According to r2SCAN meta-GGA, HfLu₂O₆Sr (R3) has a net magnetic moment of 0.0 μB/atom. According to a test of r2SCAN+U's magnetic order (no splitting calculated), FeO₄Sb (P4̄2₁m) has a mean altermagnetic splitting in HSE06 of 0.000 eV. According to r2SCAN+U, CoHO₂ (R3̄m) has a formation energy of -1.2 eV/atom. According to DFT (PBE), Lu2O2(CN2) (P-3m1) has a net magnetic moment of 0.0 μB/atom.